DFT results

According to optB88-vdW, AgLa2Y (P4/mmm) has a density of states within about 0.2 eV of the Fermi level of 1.164 states/eV per atom.
At the rev-vdW-DF2 level, Zn2AsN3 (Cmc21) shows a mean electron mass of 0.19 m_e.
At the rSCAN level, Hf2P2Se (P-3m1) shows a computed smallest direct gap of 0.591 eV.
According to r²SCAN+D3(BJ), VSeCl (C2/m) (in the unit cell of VSCl) has a net moment of 0.67 μB/atom.